Calculated properties

monoclinic HfO₂ (1̄11) surface after fluorination (18.3 × 10¹⁴ F atoms/cm²), surface Hf atom (bonded to 4 F and 4 O; 2.2 Å below the adsorbate-free surface's top heavy atom; one of 2 alike) beside intact adsorbed TiCl4, coverage 0.76 per nm²; r2SCAN ΔSCF on r2SCAN+rVV10 geometries (remark: its lab check passed, but had no case like this; the surface is metastable, as it has a lower form; partly dissociated, with a bond stretched by over 18%; a bond of the surface opens; less sure for a transition metal in a compound); XPS chemical shift of Hf 4f7/2 from the substrate component: 0.97 eV; Hf 4f7/2 XPS shift due to initial-state effects, measured from the substrate's own peak: 0.63 eV; Hf 4f7/2 core-level shift from the substrate line (final-state part only): 0.34 eV